{"compound": "Si-terminated C49-TiSi2(021) with one Ti atom 4.2 Å below the surface replaced by Mg", "system": "a shortest, c intermediate, b longest axis", "method": "BEEF-vdW on rescaled rev-vdW-DF2 geometries", "remark": "the same calculation in rev-vdW-DF2 missed its lab check on pure metals; the real surface would probably be partly covered by its own adatoms", "substitution energy (Mg taken from solid Mg, Ti returned to solid Ti) [eV]": 2.98, "segregation energy (from the like site 4.5 Å deep, negative if this site is favored) [eV]": 0.06}